Compound; Space group; System; Functional; Remark; Result
Al1 Mo3; Fm3̄m, #225; -; DFT-r2SCAN; without LO-TO splitting; highest optical phonon frequency at Γ 331 cm^-1
Co1 Mo1 Ni2 Si4 W1; C2, #5; -; DFT-r2SCAN; -; DOS near EF (about ±0.4 eV) 0.454 states/eV per atom
Rb2BaZn2S4; P1; -; PET-MAD-S 1.6 (machine-learned potential); -; "G_VRH 15.87 GPa; modulus of elasticity (Hill average) 40.33 GPa; max. Γ phonon freq. (computed cell) 324.8 cm^-1; E − E(C2/m ordering) 30.98 meV atom⁻¹; Poisson's ratio (Hill) 0.271; longitudinal wave velocity of the polycrystalline aggregate 3.746 km/s"
Cd2SSe; P3m1; -; DFT-PBEsol; -; "second-order elastic constant C13 41.26 GPa; second-order elastic constant C33 88.58 GPa; second-order elastic constant C44 13.60 GPa; Poisson's ratio (Hill) 0.371; longitudinal wave velocity of the polycrystalline aggregate 3.840 km/s; transverse sound velocity vt of the polycrystalline aggregate 1.738 km/s"
Cd2 Hg1 Pb1 Se4; Aem2, #39; -; GW (G0W0 from PBEsol); -; calculated band gap 1.4 eV
magnesium dicarbide; P4₂/mnm, #136; (110)-plane biaxial strain: -0.75%; PET-MAD-S 1.6 (machine-learned potential); -; volume per atom 13 A^3/atom
La2 Lu1 O9 Y3; P3m1, #156; (101̄0)-plane biaxial strain: +0.8%; DFT-HSE06; -; calculated band gap 5.6 eV
Ca7 O2 Sb3; I4/mmm, #139; -; HISS; -; volume per atom 24 A^3/atom